First-principles data

DFT (LDA) gives a (010) slab of VTaO4 in P21/c (7.0 Å film) a density of states within about 0.2 eV of the Fermi level of 0.617 states/eV per atom, a spin polarisation near the Fermi level of 70.03 % and a largest spin moment on one atom of 1.630 μB.
HSE12s+SOC gives In6BiSb2Se3 in C2/m a density of states within about 0.4 eV of the Fermi level of 0.290 states/eV per atom.
SCAN0 gives Sr3MgV2O9 in P-3m1 a theoretical widest gap near the Fermi level of 3.550 eV and a theoretical gap between filled and empty levels of 3.550 eV.
optB88-vdW gives Ti4Pd2SiGe3 in Amm2 (remark: doubtful: it includes the strain energy of another functional's geometry) a formation energy of -0.55 eV/atom.